| compound | space group | case | method | result |
|---|---|---|---|---|
| RbKSi2H6 | R-3m, rhombohedral | - | DFT (r2SCAN) | V/N 20 Å³/atom |
| CdTe: CdTe with 2 Cl added and 3 Te removed, in charge state +2, structure d85f4b | - | - | PBEsol | energy relative to the initial configuration -0.44 eV |
| BaSrPtTe | F-43m, cubic | - | r2SCAN+rVV10 | V/N 31 Å³/atom |
| TiTcP | P-62m, hexagonal | (11-21) surface plane | RPBE | N adsorption energy (RPBE) -0.93 eV |